First-principles data

## orthorhombic NiGe, (100) surface, 10.6 Å film
PBEsol results
⟨d_NN⟩: 2.343 Å
slab thickness between the outermost nuclei: 9.897 Å
minimum interatomic distance: 2.307 Å

## W2S3Te (Pmn2_1, #31), two-dimensional (2D) nanosheet, 2 layers
PBE+D3(BJ) results
⟨d_NN⟩: 2.458 Å
thickness excluding van der Waals radii: 9.950 Å
mean layer spacing: 6.425 Å

## cobalt boride CoB (Pnma, #62), (001) surface, 3.9 Å film
PBE results
⟨d_NN⟩: 1.865 Å
slab thickness between the outermost nuclei: 2.660 Å
minimum interatomic distance: 1.737 Å

## CoNiGeSi (P2_1, #4), (100) surface, 9.1 Å film
PBE results
⟨d_NN⟩: 2.339 Å
slab thickness between the outermost nuclei: 7.894 Å
minimum interatomic distance: 2.289 Å

## Heusler Ni2MnSn, (110) surface, 8.4 Å film
PBEsol results
⟨d_NN⟩: 2.506 Å
slab thickness between the outermost nuclei: 6.906 Å
minimum interatomic distance: 2.459 Å

## As3P (R-3m), (10-11) surface, 21.7 Å film
PBEsol results
⟨d_NN⟩: 2.407 Å
slab thickness between the outermost nuclei: 18.70 Å
minimum interatomic distance: 2.382 Å

## SrHg intermetallic (Pm-3m, #221), (110) surface, 5.7 Å film
PBE results
⟨d_NN⟩: 3.320 Å
slab thickness between the outermost nuclei: 2.880 Å
minimum interatomic distance: 3.320 Å

## MnFe5 intermetallic (C2/m, #12), (100) surface, 10.2 Å film
PBEsol results
⟨d_NN⟩: 2.351 Å
slab thickness between the outermost nuclei: 8.899 Å
minimum interatomic distance: 2.292 Å

## η-AuSn4 (Ccce), (001) surface, 10.0 Å film
PBE results
⟨d_NN⟩: 2.822 Å
slab thickness between the outermost nuclei: 8.915 Å
minimum interatomic distance: 2.765 Å

## In2SeS (Pmn2_1, #31), (100) surface, 6.1 Å film
PBEsol results
⟨d_NN⟩: 2.496 Å
slab thickness between the outermost nuclei: 4.419 Å
minimum interatomic distance: 2.359 Å

## Ni2GeSi (Pmn21), (010) surface, 5.3 Å film
PBE results
⟨d_NN⟩: 2.352 Å
slab thickness between the outermost nuclei: 4.550 Å
minimum interatomic distance: 2.293 Å

## Na2PdC2 (P-3m1), (11-20) surface, 6.7 Å film
r²SCAN results
⟨d_NN⟩: 1.895 Å
slab thickness between the outermost nuclei: 4.589 Å
minimum interatomic distance: 1.264 Å